First-principles data

Crystal & Case & Theory & Remark & Mean tilt of the tails from the surface normal [degrees] \\
\hline
H-terminated Si(110) (one H per surface Si atom) & ordered monolayer of the alkene C6H12 (Si-H* + R-CH=CH2 → Si-CH2CH2R*, R = butyl), grafting density 3.19 molecules/nm², 2 per simulation cell & rev-vdW-DF2 & this kind of calculation missed its lab check; such tilts were far too large & 61 \\
bare tetragonal SrTiO3(001), SrO-ended & ordered monolayer of the amine C6H7N (R-NH2 → RNH2*, R = phenyl), grafting density 2.2 molecules/nm², 2 per simulation cell & rev-vdW-DF2 & this kind of calculation missed its lab check; such tilts were far too large; protons moved, so the layer isn't quite the equation's product & 72.5 \\
bare CoSi2(111), ending in a Si-Co-Si trilayer & ordered monolayer of the carboxylic acid C11H5F17O2 (R-COOH → RCOO* + ½ H2, R = 1H,1H,2H,2H-perfluorodecyl), grafting density 3.28 molecules/nm², 2 per simulation cell & rev-vdW-DF2 & this kind of calculation missed its lab check; such tilts were far too large & 33.5 \\
4H-SiC(0001), with one OH on each top Si atom & ordered monolayer of the silanetriol C6H7F9O3Si (O-H* + R-Si(OH)3 → O-Si(OH)2R* + H2O, R = 1H,1H,2H,2H-perfluorohexyl), grafting density 3.49 molecules/nm², 2 per simulation cell & rev-vdW-DF2 & this kind of calculation missed its lab check; on the hexagonally stacked one of this polytype's two terraces; such tilts were far too large; the silanes aren't cross-linked & 26.5 \\
unmodified MgO (100) surface & ordered monolayer of the carboxylic acid C9H18O2 (R-COOH → RCOO* + H*, R = octyl, H* on a surface anion), grafting density 3.25 molecules/nm², 2 per simulation cell & rev-vdW-DF2 & this kind of calculation missed its lab check; such tilts were far too large & 54.5 \\
clean rutile SnO2(110) slab & ordered monolayer of the sulfonic acid C12H26O3S (R-SO3H → RSO3* + H*, R = dodecyl, H* on a surface anion), grafting density 3.11 molecules/nm², 2 per simulation cell & rev-vdW-DF2 & this kind of calculation missed its lab check; sensitive to the slab's thickness; such tilts were far too large & 56.5 \\
bare Al(111) & ordered monolayer of the thiol C4H10S (R-SH → RS* + ½ H2, R = butyl), 4.15 molecules per nm², 2 per cell & rev-vdW-DF2 & this kind of calculation missed its lab check; such tilts were far too large & 42.5 \\
bare rutile TiO2(110) & ordered monolayer of the thiol C12H23F3S (R-SH → RS* + H*, R = 12,12,12-trifluorododecyl, H* on a surface anion), 3.49 molecules per nm², 2 per cell & rev-vdW-DF2 & this kind of calculation missed its lab check; sensitive to the slab's thickness; such tilts were far too large & 53.5 \\
bare hexagonal La2O3(0001) & ordered monolayer of the amine C8H19N (R-NH2 → RNH2*, R = octyl), 4.99 molecules per nm², 2 per cell & rev-vdW-DF2 & this kind of calculation missed its lab check; such tilts were far too large & 41 \\
(0001)-oriented α-Al2O3 with a hydroxylated surface (15.3 bridging OH sites/nm²) & ordered monolayer of the aminosilane C10H16F9NSi (O-H* + R-SiMe2(NMe2) → O-SiMe2R* + HNMe2, R = 1H,1H,2H,2H-perfluorohexyl), grafting density 2.04 molecules/nm², 2 per simulation cell & rev-vdW-DF2 & this kind of calculation missed its lab check; such tilts were far too large & 38 \\
unmodified GaN (10-10) surface & ordered monolayer of the thiol C6H6S (R-SH → RS* + H*, R = phenyl, H* on a surface anion), grafting density 2.43 molecules/nm², 2 per simulation cell & rev-vdW-DF2 & this kind of calculation missed its lab check; such tilts were far too large & 74.5 \\